non-crystalline In–Ga–Zn oxide with [In]:[Ga]:[Zn] = 10:1:1, Ga atom (neighbours O at 1.91, 1.92, 1.99, 2.00 and 2.02 Å; nearest metal In at 3.01 Å), defect-free, melt-quenched sample 6 by r2SCAN (remark: not checked against measurements; a learned potential made the glass) → Ga 1s binding energy shift without final-state effects, relative to the Ga average in the defect-free film 0.04 eV
amorphous InGaO_x (In/Ga = 1/2), Ga atom (bonded to 4 O; 3.91 Å from the defect) at an O vacancy holding one H (charge +1; as H on metal; the missing O was bonded to 1 In and 2 Ga; nearest metals Ga at 1.9 Å, In at 2.2 Å, Ga at 2.3 Å, Ga at 3.1 Å and Ga at 3.7 Å) by r2SCAN (remark: not checked against measurements; a learned potential made the glass; without the cell's charged background, about 0.2 eV higher per unit of positive charge; with the core hole its sign may differ) → Ga 1s binding energy shift without final-state effects, relative to the Ga average in the defect-free film 0.24 eV, change in the atom's initial-state Ga 1s binding energy on introducing the defect 0.03 eV